C at an interstitial site near the interface between (0001)-oriented 4H-SiC and its Al$_2$O$_3$ overlayer, 4.0 Å into the amorphous Al2O3 from interface 2, the C face, (000-1), of 4H-SiC against Al2O3, bonded to 1 Al + 2 O at charge +2, bonded to 5 Al at charge -4, Fermi level at the VBM of 4H-SiC, against graphite / HSE (remark: one site in one model; includes a wider rearrangement of the stack; not converged with the cell's size; not checked against measurements) / defect formation energy in charge state -2 8.14 eV
uncovered Cu(111) surface, reaction NMe2* → NMe* + CH3* (ligand's decomposition on a metal; following HNMe2 → NMe2* + H), 0.88 nm² cell / r²SCAN+rVV10 (remark: not checked against measurements) / reaction energy (ΔE$_{rxn}$) 0.28 eV / reaction energy to the product at the most stable site found 0.22 eV
gaseous ZrF3(NH2), name: amidotrifluorozirconium / binary-encounter-Bethe (BEB) theory on G0W0 levels//ωB97X-D3(BJ) (remark: not checked against measurements) / total electron impact ionisation cross-section at 12 eV 0.125 Å² / total electron impact ionisation cross-section at 15 eV 0.488 Å² / total electron impact ionisation cross-section at 20 eV 2.35 Å² / total electron impact ionisation cross-section at 30 eV 5.36 Å² / total electron impact ionisation cross-section at 50 eV 8.44 Å² / total electron impact ionisation cross-section at 70 eV 9.67 Å²
hydroxylated monoclinic HfO2(-111), with 2.3 terminal OH, 2.3 bridging OH and 2.3 H2O per nm², N atom (in C6H19HfN3; bonded to H, 2 C and Hf; donating an H bond to O) of reacted Hf(NMe2)4 (split into C6H19HfN3 (with H from the slab, on Hf and O) and C2H7N (with H from the slab, with no bond to the surface)), coverage 0.76 per nm² / r²SCAN on r²SCAN+rVV10 geometries (remark: other products may be lower) / N Bader charge (ground state) -1.22 e / Bader charge of N with the core hole (hole charge included) -1.20 e / Bader electrons gained by the adsorbate upon core-hole creation (overestimates the charge transfer) 0.18
homogeneous gas reaction in which SiH$_2$I$_2$ and SnCl$_4$ swap ligands to yield SiHClI$_2$ and SnHCl$_3$ / PW6B95-D3(BJ)//ωB97X-D3(BJ) (remark: not checked against measurements) / reaction enthalpy ΔH$_r$ (298 K) -19.3 kJ mol⁻¹
Co(0001) (clean), band of the S-C stretch of CH2 bonded to C and S (one mode per cell) at the reacting site after the step EtSH → SEt* + H* (EtSH dissociates at a bond to H), 0.8 nm² cell / r²SCAN+rVV10 (remark: such values missed their lab check in r2SCAN+rVV10; the product may have lower forms) / wave number (harmonic) 603 cm^-1 / harmonic wavenumber after deuteration (H → D) 574 cm^-1
the intermediate in the aqueous cleavage of the Si-N bond of Si(CH3)(OH)2-NHSiH3 (a cluster model of SiCN) by H3PO4 with H3O⁺, 3 further explicit waters, etchant at 1 mol/L, its parts already together, associative path; at this point: adduct / ωB97M-V/SMD//B3LYP-D4 / Wiberg index of the scissile Si–N bond to the leaving group 0.37 / IAO charge on the central Si atom 1.75 e / IAO atomic charge on the departing N atom -0.94 e
amorphous In-Ga-Zn oxide (In:Ga:Zn = 5:1:6), O atom (of a hydroxyl; neighbours Zn at 2.02 Å (which has 4 O), Zn at 2.04 Å (5 O), In at 2.42 Å (5 O); H at 0.981 Å; 0.98 Å from the defect) at interstitial H (charge -1; as a hydroxyl; nearest metals Zn at 2.3 Å, Zn at 2.6 Å, In at 2.7 Å, In at 2.9 Å and In at 2.9 Å) / LAK ΔSCF on r²SCAN geometries (remark: a learned potential made the glass; it may ionize in a larger cell; metals trap two of the electrons, and in HSE06 such forms are almost never as stable as charge +1; includes a lasting rearrangement of the glass; without the cell's charged background, about 0.2 eV higher per unit of positive charge) / O 1s BE shift vs. mean O BE of the defect-free film 1.16 eV